{"formula": "Rb2NpBr2Cl4", "sg": "I4/mmm", "xc": "r2SCAN+rVV10", "electron effective mass m* [m_0]": 22.00}
{"formula": "ordered Hg0.5Cd0.5Cl", "sg": "R-3m", "xc": "r2SCAN+rVV10", "electron effective mass m* [m_0]": 0.41}
{"formula": "C20H12N2O2", "sg": "P-1", "xc": "r2SCAN+rVV10", "electron effective mass m* [m_0]": 3.60}
{"formula": "AlS", "sg": "C2/m", "xc": "r2SCAN+rVV10", "electron effective mass m* [m_0]": 1.10}